Calculated properties

When Mn incorporated on the Li sublattice in LiBaBO$_3$ in P2$_1$/c, monoclinic (site fraction 1/4) is calculated with TASK, the total spin magnetic moment of the cell is 4 μ_B and the maximum site-projected spin moment is 4.244 μ_B.